Calculations on FeOCl [P2/c] with SCAN yield a net spin moment of 0.0 μ_B/atom.

With GLLB-SC, we obtain for SrPbPI [Pmm2, No. 25] a computed band gap of 0.9 eV.

Calculations on Sc6InSnC2 [Fm-3m] (-1% uniaxial strain along [110]) with MACE-MPA-0 (machine-learned potential) yield a strain-induced change in total energy of 1.192 meV/atom and a uniaxial tensile stress (negative in compression) of -2.070 GPa.

Calculations on ferroelectric lithium metatantalate [R3c, No. 161] (biaxially strained by +1.2% in the (0001) plane) with SevenNet-l3i5+D3(BJ) (machine-learned potential) yield a strain-induced change in total energy of 2.113 meV/atom and an average in-plane normal stress (+ tensile, − compressive) of 2.631 GPa.

Calculations on Nb6AlAs [Pm-3] with PET-OMAD-S (machine-learned potential) yield an isotropic aggregate V_P of 5.382 km/s, a speed of sound (shear waves, polycrystal) of 2.809 km/s and a Debye temperature (elastic) of 365.4 K.

Calculations on MgMnC2O6 [R-3, No. 148] with PBE+U yield a net spin moment of 0.5 μ_B/atom.

With GGA-PBEsol, we obtain for titanium orthosilicate (TiSiO4) [F-43m, No. 216] an ε_s of 5. As measured, Ti0.5Si0.5O2 (alloy) has a static permittivity of 23 (sol-gel film calcined at 600 C, 0.5 kHz to 13 MHz, approximate).

Calculations on TiHf2NbO8 [Cmm2, No. 35] with r²SCAN yield a volume of 12 Å3/atom.

Calculations on bismuth oxytelluride (Bi2O2Te) [R3m, No. 160] (at 2 GPa) with optB88-vdW yield a volume of 22 Å3/atom.

With GGA-PBEsol, we obtain for CdHg2Zn3O6 [Cm] (-3% biaxial strain in the (100) plane) a lattice parameter a of 19.32 Å, a b-axis length of 3.249 Å, a c of 5.254 Å, a density of 8.114 g cm⁻³, an average nearest-neighbor distance of 2.027 Å and a shortest Cd nearest-neighbour distance of 2.144 Å.

Calculations on ordered Ge0.125Si0.875 [R3, No. 146] (+2.25% [1-100]/[0001] shear strain) with LDA yield an electronic density of states near the Fermi level (within about 0.2 eV) of 0.111 states/eV per atom, a strain-induced change in total energy of 1.919 meV/atom and a shear stress of 1.505 GPa.

Calculations on nickel monosilicide (NiSi) [Pmmn, No. 59] with LDA yield an electronic density of states near the Fermi level (within about 0.2 eV) of 0.273 states/eV per atom and a Fermi-surface average of v_F of 5.893 10⁵ m/s.

Calculations on VMoSi2 [Pmmm, No. 47] with LDA yield a density of 6.407 g cm⁻³, an average nearest-neighbor distance of 2.486 Å, a lattice parameter a of 3.180 Å, a b-axis length of 3.821 Å, a c of 4.332 Å and a mean Mo-site bond distance (CN = 12) of 2.687 Å.

Calculations on Nb3TiO8 [Cmmm, No. 65] (-4.5% uniaxial strain parallel to [010]) with GGA-PBE yield a maximum first-shell Ti–neighbour separation r_max of 2.051 Å and a mean strain normal to the load axis of 1.264 %.

With HSE06@PBE, we obtain for PbGeS2 [Pmc21] (-1.5% uniaxial strain along [100]) a computed band gap of 1.4 eV.

With PET-OMat-S (machine-learned potential), we obtain for PbSiGe2 [P-4m2, No. 115] (at the lattice parameters of SnSiGe2) a minimum optical phonon frequency ω_min at the Γ point (imaginary modes negative) of 37.53 cm^-1.